* Hf (space group P63/mmc), interstitial N, under 1 bar of N2, if no compound forms: PBEsol on rescaled r2SCAN geometries (remark: the same calculation in r2SCAN missed its lab check on heats of solution; beyond the dilute limit, so only a formal value) log10 of the solubility in N atoms per host atom (100 °C) 51.3, log10 of the solubility in N atoms per host atom (400 °C) 26.5, log10 of the solubility in N atoms per host atom (800 °C) 15.0